Computed values

* FrLiHgSe2 in I-4m2, (100) surface, 8.8 Å film: DFT-HSE06 ionization energy 5.45 eV
* Ba2CaS3 in Immm, (010) surface, 12.3 Å film: DFT-PBEsol ionization energy 4.27 eV
* monoclinic ordered In0.5GaAl0.5S3(0 0 1) slab in C2/c, 6.2 Å thick film: r2SCAN+SOC ionization energy 6.63 eV
* monoclinic Pb5 S6 Sn1(0 1 0) slab in C2/m, 12.5 Å thick film: DFT-PBEsol ionization energy 4.18 eV